| crystal | symmetry | functional | remark | total magnetic moment per atom [μB per atom] |
|---|---|---|---|---|
| CsNdS2 | R-3m | r2SCAN+rVV10 | 4f moments left out | 0.00 |